PBEsol on r2SCAN geometries gives vacancy-mediated migration of Li in Nb2N in P-31m (substituting for Nb, as a complex with a vacant Nb site) (remark: not checked against measurements) a vacancy–solute binding energy, positive for attraction of 0.32 eV.
PBEsol on r2SCAN geometries gives vacancy-mediated migration of Zn in VN in P-6m2 (substituting for V, as a complex with a vacant V site) (remark: not checked against measurements; a structure wasn't relaxed in its final electronic state) a vacancy–solute binding energy, positive for attraction of 0.52 eV.